Simulation summary

orthorhombic Pd₂Pt₂Ni₃ (Cmmm); PBEsol+DMFT; largest lasting moment of a d shell in the paramagnet: 0.452 μB; largest instantaneous moment of a d shell: 1.066 μB; mass enhancement of the quasiparticles: 1.847
ZrFe2B4 (Immm), on the lattice of TaFe2B4; PBEsol+DMFT; largest lasting moment of a d shell in the paramagnet: 0.717 μB; largest instantaneous moment of a d shell: 1.837 μB; mass enhancement of the quasiparticles: 1.948
Heusler TiCo₂Al, +3% strain along the [001] axis, no transverse cell relaxation; PBEsol+DMFT; largest lasting moment of a d shell in the paramagnet: 0.352 μB; largest instantaneous moment of a d shell: 1.582 μB; mass enhancement of the quasiparticles: 1.666
hexagonal Fe₃SnSe₂ (P6₃/mmc), lattice fixed to that of Fe₃SnTe₂; PBEsol+DMFT; largest lasting moment of a d shell in the paramagnet: 2.625 μB; largest instantaneous moment of a d shell: 2.814 μB
ScMn2Al5 (I4/mmm), -0.8% biaxial strain in the (001) plane; PBEsol+DMFT; largest lasting moment of a d shell in the paramagnet: 2.545 μB; largest instantaneous moment of a d shell: 2.963 μB
tetragonal Cr₂FeGaN (P4/mmm), -1.2% equibiaxial strain in (001); PBEsol+DMFT; largest lasting moment of a d shell in the paramagnet: 0.995 μB; largest instantaneous moment of a d shell: 2.093 μB; mass enhancement of the quasiparticles: 2.302
monoclinic Ti₆C₃S₂ (C2/m); PBEsol+DMFT; largest lasting moment of a d shell in the paramagnet: 0.091 μB; largest instantaneous moment of a d shell: 1.560 μB; mass enhancement of the quasiparticles: 1.136
tetragonal PdCoIn₄ (P4/mmm); PBEsol+DMFT; largest lasting moment of a d shell in the paramagnet: 0.395 μB; largest instantaneous moment of a d shell: 1.427 μB; mass enhancement of the quasiparticles: 1.418
hexagonal close-packed Ni, [0001], [11̄00] shear strain component = +0.75%; PBEsol+DMFT; largest lasting moment of a d shell in the paramagnet: 0.336 μB; largest instantaneous moment of a d shell: 1.042 μB; mass enhancement of the quasiparticles: 2.322
rhombohedral Ti₃Ru₄Zn (R3̄m); PBEsol+DMFT; largest lasting moment of a d shell in the paramagnet: 0.074 μB; largest instantaneous moment of a d shell: 1.556 μB; mass enhancement of the quasiparticles: 1.117
hcp Ru (P63/mmc), +1.12% shear strain between [1-100] and [0001]; PBEsol+DMFT; largest lasting moment of a d shell in the paramagnet: 0.081 μB; largest instantaneous moment of a d shell: 1.585 μB; mass enhancement of the quasiparticles: 1.185
orthorhombic Y₃AgPd₂Si₂Ge (Amm2), ε_[100] = +1%, uniaxial; PBEsol+DMFT; largest lasting moment of a d shell in the paramagnet: 0.036 μB; largest instantaneous moment of a d shell: 0.768 μB; mass enhancement of the quasiparticles: 1.011
orthorhombic IrCo₃ (Imm2), (001) in-plane biaxial strain of +1.6%, no out-of-plane cell relaxation; PBEsol+DMFT; largest lasting moment of a d shell in the paramagnet: 0.716 μB; largest instantaneous moment of a d shell: 1.626 μB; mass enhancement of the quasiparticles: 2.050
TiSn2S6 (P-31m); PBEsol+DMFT; largest lasting moment of a d shell in the paramagnet: 0.004 μB; largest instantaneous moment of a d shell: 1.383 μB
Ti3CrC4 (R-3m); PBEsol+DMFT; largest lasting moment of a d shell in the paramagnet: 0.475 μB; largest instantaneous moment of a d shell: 1.947 μB; mass enhancement of the quasiparticles: 1.415
HfTiVN4 (Cmc21); PBEsol+DMFT; largest lasting moment of a d shell in the paramagnet: 0.205 μB; largest instantaneous moment of a d shell: 1.612 μB; mass enhancement of the quasiparticles: 1.223
trigonal V₂Sn₃S₆Se₄ (P3m1); PBEsol+DMFT; largest lasting moment of a d shell in the paramagnet: 1.079 μB; largest instantaneous moment of a d shell: 1.996 μB; mass enhancement of the quasiparticles: 2.008
rhombohedral Hf₄Mo (R3̄m); PBEsol+DMFT; largest lasting moment of a d shell in the paramagnet: 0.082 μB; largest instantaneous moment of a d shell: 1.704 μB; mass enhancement of the quasiparticles: 1.025
delafossite PdCoO₂, [11̄00], [0001] shear strain component = +4.5%; PBEsol+DMFT; largest lasting moment of a d shell in the paramagnet: 0.061 μB; largest instantaneous moment of a d shell: 1.034 μB; mass enhancement of the quasiparticles: 1.228
hexagonal Co₅Al (P6̄2m), +2% equibiaxial strain in (0001); PBEsol+DMFT; largest lasting moment of a d shell in the paramagnet: 0.642 μB; largest instantaneous moment of a d shell: 1.552 μB; mass enhancement of the quasiparticles: 2.004
D019 Ni₃In, ε_[0001] = -1.6%, uniaxial; PBEsol+DMFT; largest lasting moment of a d shell in the paramagnet: 0.175 μB; largest instantaneous moment of a d shell: 1.002 μB; mass enhancement of the quasiparticles: 1.844
tetragonal Fe₂Ni₉As (P4/mmm); PBEsol+DMFT; largest lasting moment of a d shell in the paramagnet: 2.548 μB; largest instantaneous moment of a d shell: 2.763 μB
orthorhombic Mg₃MoN₄ (Pmn2₁), +0.75% equibiaxial strain in (010); PBEsol+DMFT; largest lasting moment of a d shell in the paramagnet: 0.032 μB; largest instantaneous moment of a d shell: 1.650 μB
rhombohedral LaCuN₃ (R3̄m); PBEsol+DMFT; largest lasting moment of a d shell in the paramagnet: 0.014 μB; largest instantaneous moment of a d shell: 0.665 μB; mass enhancement of the quasiparticles: 1.002